Relaxed structures from a DFT study of interstitial Cu at the As core of the 30° Shockley partial in AlAs (F-43m)

They can include metastable forms and reference structures, such as a clean host or a free molecule. Learned potentials proposed many of the starting structures, and made any amorphous part.

The defect in the dipole's cell (Al288As288Cu, charge +1), relaxed in r2SCAN:
577
Lattice="21.4726 -19.6914 0.9582 20.3661 19.6914 -0.876 0 0 16.0645" pbc="T T T"
As 12.512 9.424 -0.377
Al 14.851 10.234 -0.253
Al 28.767 10.23 -0.313
As 17.218 6.146 -0.204
As 24.187 6.132 -0.176
Al 26.5 6.944 -0.232
Al 19.546 6.956 -0.171
As 19.514 9.411 -0.186
As 26.463 9.401 -0.235
Al 21.835 10.224 -0.181
As 14.877 12.695 -0.228
Al 17.21 13.512 -0.152
Al 24.146 13.498 -0.176
Al 17.292 3.697 -0.131
Al 24.263 3.676 -0.12
As 21.833 12.683 -0.145
As 17.276 15.971 -0.063
As 24.167 15.957 -0.099
Al 22.082 0.403 0.03
Al 19.607 16.807 -0.04
As 12.99 -0.459 0.135
Al 15.261 0.449 0.073
As 17.6 -3.693 0.217
Al 26.912 -2.861 0.223
Al 12.997 -2.952 0.319
As 29.342 -6.949 0.382
As 31.693 -3.597 0.37
Al 10.738 -6.32 0.472
Al 31.671 -6.08 0.474
As 10.764 -3.905 0.474
As 8.397 -7.017 0.594
Al 6.095 -2.9 0.714
Al 34.048 -2.819 0.827
As 6.148 -0.426 0.853
Al 3.907 0.447 0.959
As 41.281 -0.422 1.066
Al 38.98 0.411 1.13
As 34.213 -0.376 1.227
As 4.235 2.889 1.208
Al 6.59 3.694 1.272
As 6.652 6.152 1.373
Al 34.545 3.746 1.476
As 34.585 6.197 1.512
As 32.237 3.02 1.634
Al 8.995 6.943 1.554
Al 11.346 10.272 1.609
As 11.441 2.83 1.659
As 13.707 6.146 1.709
Al 29.955 7.004 1.657
As 29.937 9.452 1.677
As 9.592 -0.62 1.755
Al 13.766 3.692 1.792
Al 27.726 3.681 1.827
As 20.708 6.135 1.843
As 27.663 6.142 1.769
Al 23.028 6.949 1.832
Al 16.041 6.961 1.792
As 16.023 9.418 1.767
As 22.992 9.405 1.822
Al 18.352 10.232 1.821
Al 25.307 10.216 1.782
As 25.297 12.674 1.815
As 30.08 -0.43 1.917
As 18.46 2.866 1.895
As 25.421 2.858 1.893
Al 20.783 3.681 1.904
As 18.365 12.691 1.857
Al 20.687 13.51 1.874
Al 23.056 16.804 1.938
As 23.259 -0.422 2.04
Al 25.567 0.403 2.003
As 20.739 15.97 1.96
As 16.312 -0.418 2.114
Al 11.756 0.43 2.083
Al 18.616 0.418 2.061
As 18.76 -16.817 2.209
Al 21.073 -15.986 2.17
As 21.143 -13.526 2.247
As 21.084 -3.692 2.184
Al 16.444 -2.875 2.223
Al 23.404 -2.876 2.184
Al 16.526 -12.693 2.307
Al 23.464 -12.706 2.255
As 16.531 -10.235 2.333
As 23.491 -10.245 2.283
Al 18.846 -9.425 2.287
Al 25.818 -9.429 2.325
As 18.824 -6.965 2.271
As 25.812 -6.969 2.296
Al 21.143 -6.151 2.251
As 14.147 -3.713 2.325
As 28.099 -3.688 2.271
Al 30.423 -2.83 2.306
Al 32.214 0.667 2.301
Al 14.177 -6.177 2.358
Al 28.141 -6.145 2.366
Al 9.556 -3.021 2.406
As 30.495 -10.273 2.468
Al 11.892 -9.46 2.467
As 11.878 -7.008 2.5
As 32.84 -6.943 2.513
Al 7.236 -6.209 2.615
Al 35.184 -6.156 2.728
As 7.249 -3.756 2.671
Al 7.492 0.423 2.74
As 35.241 -3.696 2.816
Al 37.594 -2.884 2.911
As 2.842 -0.422 2.976
Al 0.549 0.421 3.034
As 37.82 -0.43 3.116
Al 35.517 0.373 3.216
As 7.817 2.83 3.264
As 35.665 2.856 3.445
Al 33.432 6.99 3.541
Al 10.181 3.601 3.604
As 10.181 6.081 3.589
As 12.513 9.421 3.641
Al 31.144 3.82 3.675
As 31.102 6.255 3.662
Al 12.51 6.949 3.695
Al 28.777 10.242 3.7
As 14.946 2.863 3.834
As 28.888 2.858 3.824
As 17.213 6.138 3.813
As 24.192 6.136 3.838
Al 19.541 6.953 3.845
Al 26.504 6.956 3.781
As 19.516 9.41 3.83
As 26.47 9.414 3.78
Al 14.848 10.239 3.764
Al 21.838 10.227 3.835
As 14.869 12.702 3.791
Al 24.161 13.509 3.839
As 21.95 2.859 3.92
Al 17.28 3.684 3.885
Al 24.26 3.678 3.894
As 21.846 12.689 3.87
Al 17.202 13.513 3.867
As 24.216 15.974 3.915
As 26.69 -0.421 4.046
Al 22.099 0.406 4.035
Al 28.996 0.381 3.963
As 17.258 15.972 3.962
Al 19.588 16.805 3.98
As 19.799 -0.419 4.055
Al 15.087 0.419 4.084
As 22.222 -16.81 4.172
Al 17.6 -15.996 4.231
Al 24.549 -15.979 4.181
As 17.612 -3.698 4.221
As 24.577 -3.696 4.214
Al 19.92 -2.874 4.182
Al 26.901 -2.868 4.247
As 12.752 -0.428 4.185
As 17.668 -13.529 4.3
As 24.626 -13.521 4.266
Al 19.982 -12.708 4.263
Al 26.957 -12.703 4.329
As 20.001 -10.245 4.292
As 26.995 -10.239 4.346
Al 22.322 -9.427 4.287
As 15.356 -6.979 4.344
As 22.307 -6.967 4.268
Al 17.664 -6.156 4.281
Al 24.633 -6.153 4.291
Al 12.951 -2.886 4.309
As 13.069 -10.256 4.442
Al 15.374 -9.435 4.353
As 29.346 -6.944 4.398
As 31.707 -3.587 4.381
Al 29.33 -9.419 4.451
Al 10.684 -6.154 4.492
Al 31.676 -6.074 4.487
As 10.642 -3.66 4.505
As 8.391 -6.994 4.609
Al 6.168 -2.898 4.725
Al 34.086 -2.849 4.83
As 6.437 -0.432 4.818
Al 4.091 0.416 4.945
Al 32.285 0.666 4.891
As 41.214 -0.423 5.096
Al 38.917 0.413 5.167
As 4.265 2.872 5.214
As 34.424 -0.442 5.261
Al 6.609 3.683 5.27
As 6.662 6.145 5.376
Al 34.569 3.751 5.478
As 34.593 6.201 5.531
Al 9 6.944 5.56
Al 11.346 10.274 5.623
As 11.394 2.794 5.701
As 32.281 2.998 5.654
As 13.695 6.126 5.729
Al 29.949 7.013 5.686
As 29.934 9.458 5.696
Al 13.738 3.665 5.809
Al 27.716 3.685 5.816
As 27.658 6.146 5.782
Al 23.029 6.947 5.846
Al 16.032 6.951 5.806
As 16.019 9.411 5.78
As 22.992 9.403 5.838
Al 18.349 10.227 5.835
Al 25.306 10.212 5.799
As 25.292 12.668 5.836
As 18.466 2.864 5.905
As 25.412 2.859 5.906
Al 20.785 3.68 5.918
As 20.71 6.135 5.858
As 18.366 12.687 5.869
Al 20.689 13.51 5.885
Al 23.061 16.81 5.938
As 30.278 -0.364 5.961
Al 18.628 0.413 6.036
Al 25.531 0.402 6.034
As 20.745 15.97 5.965
As 16.33 -0.42 6.054
As 23.232 -0.424 6.066
As 18.745 -16.816 6.226
Al 21.062 -15.985 6.188
As 21.078 -3.693 6.205
Al 16.44 -2.876 6.212
Al 23.396 -2.877 6.203
As 21.138 -13.524 6.264
Al 16.532 -12.691 6.324
Al 23.459 -12.698 6.272
As 23.492 -10.238 6.298
Al 18.846 -9.423 6.306
Al 25.82 -9.421 6.343
As 18.822 -6.964 6.292
As 25.821 -6.959 6.312
Al 14.183 -6.177 6.349
Al 21.14 -6.151 6.271
As 14.142 -3.717 6.286
As 28.124 -3.666 6.284
Al 30.454 -2.793 6.319
Al 11.647 0.397 6.262
As 16.533 -10.234 6.354
Al 11.892 -9.461 6.448
As 11.882 -7.011 6.444
Al 28.152 -6.13 6.381
As 30.497 -10.273 6.48
As 32.837 -6.942 6.53
Al 7.231 -6.22 6.641
Al 9.53 -3.012 6.636
As 7.228 -3.772 6.724
Al 35.18 -6.154 6.755
As 35.228 -3.694 6.858
Al 37.579 -2.877 6.939
As 2.872 -0.414 6.92
Al 0.571 0.421 7.002
Al 7.362 0.446 6.96
As 37.77 -0.419 7.175
As 9.536 -0.603 7.254
Al 35.468 0.433 7.305
As 7.776 2.864 7.302
As 35.665 2.892 7.474
Al 10.153 3.626 7.622
As 10.172 6.098 7.606
Al 33.425 6.999 7.554
Al 31.122 3.758 7.665
As 31.111 6.21 7.667
Al 12.507 6.953 7.708
As 12.513 9.424 7.655
Al 28.767 10.231 7.718
As 14.967 2.865 7.843
As 28.854 2.883 7.829
As 17.218 6.146 7.827
Al 26.499 6.944 7.8
As 19.514 9.411 7.846
As 26.464 9.401 7.797
Al 14.851 10.235 7.779
As 14.877 12.696 7.805
Al 29.03 0.433 7.912
As 21.946 2.856 7.938
Al 17.289 3.695 7.891
Al 24.26 3.675 7.912
As 24.186 6.131 7.856
Al 19.545 6.956 7.859
Al 21.835 10.225 7.85
As 21.833 12.683 7.887
Al 17.21 13.512 7.88
Al 24.146 13.498 7.856
As 24.168 15.958 7.933
As 26.728 -0.412 8.031
As 17.276 15.971 7.97
Al 19.607 16.807 7.992
As 13.004 -0.467 8.134
As 19.758 -0.416 8.078
Al 15.243 0.427 8.063
Al 22.071 0.402 8.06
As 22.229 -16.81 8.179
Al 24.557 -15.982 8.184
As 17.591 -3.691 8.233
As 24.586 -3.691 8.227
Al 19.904 -2.871 8.198
Al 17.607 -15.99 8.255
As 17.671 -13.526 8.32
As 24.629 -13.523 8.273
Al 19.984 -12.705 8.282
Al 26.962 -12.713 8.338
As 20.005 -10.243 8.308
Al 22.325 -9.426 8.305
As 22.313 -6.966 8.283
Al 17.652 -6.152 8.296
Al 24.637 -6.149 8.305
Al 13.008 -2.932 8.307
Al 26.911 -2.861 8.255
As 26.996 -10.247 8.36
Al 15.363 -9.431 8.368
As 15.339 -6.97 8.359
As 29.342 -6.95 8.414
As 31.693 -3.597 8.402
As 13.048 -10.235 8.457
Al 29.329 -9.424 8.465
Al 10.738 -6.315 8.495
Al 31.671 -6.08 8.506
As 10.774 -3.9 8.503
As 8.398 -7.016 8.625
Al 6.096 -2.9 8.743
Al 34.048 -2.819 8.86
As 6.149 -0.426 8.883
Al 3.908 0.447 8.991
As 41.281 -0.422 9.098
Al 38.98 0.41 9.163
As 4.234 2.889 9.239
As 34.213 -0.376 9.259
Al 6.59 3.695 9.302
As 6.652 6.153 9.405
Al 34.545 3.746 9.508
As 34.585 6.197 9.544
Al 8.995 6.943 9.584
Al 11.346 10.272 9.641
As 11.437 2.846 9.689
As 32.237 3.02 9.666
As 13.707 6.148 9.741
Al 29.954 7.003 9.689
As 29.936 9.451 9.708
As 9.59 -0.614 9.792
Al 13.765 3.695 9.809
As 27.662 6.142 9.801
Al 16.041 6.962 9.821
As 16.023 9.419 9.799
Al 25.307 10.216 9.814
As 25.296 12.674 9.847
As 30.08 -0.43 9.949
As 18.458 2.865 9.922
As 25.421 2.858 9.925
Al 20.781 3.68 9.934
Al 27.726 3.68 9.859
As 20.708 6.135 9.874
Al 23.027 6.948 9.864
As 22.992 9.405 9.854
Al 18.352 10.232 9.852
As 18.365 12.691 9.889
Al 20.687 13.51 9.906
Al 11.764 0.437 10.005
Al 25.567 0.402 10.034
As 20.739 15.97 9.993
Al 23.056 16.805 9.969
As 16.303 -0.419 10.13
As 23.259 -0.422 10.067
Al 18.61 0.417 10.081
As 18.76 -16.817 10.241
Al 21.073 -15.986 10.202
As 21.082 -3.692 10.211
Al 16.442 -2.875 10.239
Al 23.402 -2.876 10.215
As 21.143 -13.526 10.279
Al 16.526 -12.695 10.34
Al 23.465 -12.706 10.287
As 23.491 -10.246 10.315
Al 18.846 -9.425 10.319
As 18.824 -6.964 10.3
As 25.812 -6.969 10.328
Al 21.143 -6.151 10.282
As 14.145 -3.714 10.331
As 28.099 -3.688 10.303
Al 30.423 -2.83 10.338
Al 32.214 0.667 10.333
As 16.532 -10.236 10.363
Al 25.818 -9.429 10.357
Al 14.175 -6.178 10.374
Al 28.141 -6.146 10.398
Al 9.557 -3.019 10.425
As 30.495 -10.273 10.5
Al 11.892 -9.461 10.495
As 11.877 -7.009 10.526
As 32.84 -6.943 10.545
Al 7.235 -6.208 10.643
As 7.25 -3.755 10.701
Al 35.184 -6.156 10.761
As 35.241 -3.696 10.849
Al 7.49 0.423 10.772
Al 37.594 -2.884 10.943
As 2.843 -0.422 11.007
As 37.82 -0.43 11.148
Al 0.549 0.42 11.066
Al 35.517 0.373 11.249
As 7.813 2.83 11.297
As 35.665 2.856 11.477
Al 10.174 3.603 11.633
As 10.18 6.082 11.622
Al 33.432 6.99 11.573
Al 31.144 3.82 11.707
As 31.102 6.255 11.694
Al 12.509 6.949 11.726
As 12.513 9.421 11.673
Al 28.776 10.238 11.73
As 17.211 6.136 11.845
Al 26.504 6.955 11.813
As 26.469 9.412 11.812
Al 14.848 10.239 11.796
As 14.869 12.702 11.824
As 14.938 2.869 11.868
As 28.888 2.858 11.856
Al 17.28 3.682 11.909
Al 24.261 3.678 11.925
As 24.191 6.135 11.87
Al 19.541 6.952 11.876
As 19.515 9.409 11.862
Al 21.837 10.227 11.867
As 21.845 12.688 11.902
Al 17.202 13.513 11.899
Al 24.161 13.508 11.871
As 24.215 15.974 11.947
Al 28.997 0.381 11.995
As 21.95 2.859 11.951
As 17.258 15.972 11.994
Al 19.588 16.805 12.012
As 19.804 -0.424 12.073
As 26.691 -0.422 12.077
Al 15.083 0.434 12.079
Al 22.108 0.406 12.063
As 22.222 -16.81 12.205
Al 24.549 -15.979 12.213
As 17.611 -3.697 12.241
As 24.577 -3.697 12.245
Al 19.925 -2.88 12.213
As 12.678 -0.43 12.192
Al 17.6 -15.996 12.263
As 17.668 -13.53 12.333
As 24.626 -13.521 12.299
Al 19.982 -12.708 12.295
As 20.002 -10.245 12.324
Al 22.323 -9.428 12.319
As 22.308 -6.968 12.299
Al 17.671 -6.159 12.312
Al 24.634 -6.154 12.323
Al 12.922 -2.925 12.294
Al 26.901 -2.868 12.279
Al 26.957 -12.703 12.361
As 26.995 -10.239 12.378
Al 15.375 -9.441 12.383
As 15.36 -6.978 12.363
As 29.346 -6.945 12.43
As 31.707 -3.587 12.414
As 13.068 -10.256 12.473
Al 29.33 -9.419 12.483
Al 10.679 -6.166 12.515
Al 31.676 -6.075 12.52
As 10.624 -3.672 12.537
As 8.386 -6.998 12.64
Al 6.168 -2.898 12.755
Al 34.086 -2.849 12.863
As 6.434 -0.432 12.85
Al 32.285 0.666 12.923
Al 4.09 0.416 12.977
As 41.214 -0.423 13.128
Al 38.917 0.413 13.199
As 4.265 2.872 13.247
As 34.424 -0.443 13.294
Al 6.607 3.684 13.303
As 6.661 6.146 13.409
Al 34.569 3.751 13.51
As 34.593 6.201 13.563
Al 8.999 6.943 13.594
As 11.393 2.803 13.737
As 32.281 2.998 13.687
Al 29.949 7.012 13.718
As 29.933 9.458 13.728
Al 11.345 10.273 13.656
Al 13.735 3.669 13.846
Al 27.717 3.685 13.848
As 13.694 6.128 13.762
As 27.658 6.146 13.814
Al 16.032 6.951 13.838
As 16.019 9.41 13.813
Al 25.306 10.211 13.831
As 18.465 2.875 13.938
As 25.413 2.859 13.938
As 20.71 6.137 13.89
Al 23.03 6.947 13.878
As 22.991 9.403 13.871
Al 18.349 10.227 13.867
As 18.366 12.686 13.901
As 25.291 12.667 13.868
Al 20.689 13.509 13.917
Cu 14.092 -1.245 14.041
As 30.278 -0.364 13.993
Al 20.793 3.685 13.95
As 20.745 15.97 13.998
Al 23.061 16.809 13.97
As 16.38 -0.392 14.098
As 23.234 -0.425 14.097
Al 18.714 0.443 14.067
Al 25.534 0.402 14.066
Al 21.062 -15.985 14.22
As 21.081 -3.695 14.236
Al 23.4 -2.878 14.235
As 18.745 -16.816 14.259
As 21.138 -13.524 14.296
Al 23.46 -12.698 14.305
As 23.492 -10.238 14.331
Al 18.848 -9.426 14.338
As 18.825 -6.965 14.323
As 25.821 -6.959 14.345
Al 21.144 -6.154 14.303
As 14.145 -3.733 14.332
As 28.125 -3.666 14.316
Al 16.482 -2.894 14.252
Al 11.603 0.413 14.307
Al 16.532 -12.692 14.356
As 16.533 -10.233 14.386
Al 25.821 -9.421 14.376
Al 14.184 -6.241 14.374
Al 28.152 -6.13 14.414
Al 30.454 -2.793 14.351
As 30.497 -10.273 14.513
Al 11.892 -9.468 14.48
As 11.872 -7.012 14.475
As 32.837 -6.942 14.562
Al 7.23 -6.223 14.674
Al 9.523 -3.019 14.67
Al 35.18 -6.154 14.787
As 7.223 -3.774 14.757
As 35.228 -3.694 14.891
Al 37.579 -2.877 14.971
As 2.871 -0.415 14.953
Al 0.57 0.421 15.035
Al 7.354 0.448 14.992
As 37.77 -0.419 15.208
As 9.524 -0.612 15.293
Al 35.469 0.433 15.338
As 7.775 2.864 15.334
As 35.665 2.892 15.506
As 10.171 6.096 15.641
Al 33.426 6.998 15.587
Al 10.152 3.623 15.665
Al 31.123 3.758 15.698
As 31.111 6.211 15.7
Al 12.505 6.952 15.744
Al 29.03 0.434 15.945
As 14.965 2.873 15.878
As 28.855 2.884 15.862
As 21.948 2.857 15.972
As 19.766 -0.418 16.12
As 26.728 -0.412 16.064
As 22.228 -16.81 16.211
Al 24.557 -15.982 16.217
Al 19.915 -2.876 16.232
Al 17.607 -15.99 16.288
As 24.628 -13.523 16.306
Al 19.984 -12.706 16.314
As 20.006 -10.243 16.341
Al 22.326 -9.426 16.337
As 22.313 -6.966 16.316
Al 17.66 -6.156 16.33
Al 24.638 -6.149 16.338
As 24.586 -3.691 16.259
As 17.671 -13.525 16.352
Al 26.962 -12.713 16.371
As 26.996 -10.247 16.392
Al 15.363 -9.433 16.402
As 15.341 -6.965 16.398
As 13.048 -10.233 16.491
Al 29.329 -9.424 16.498
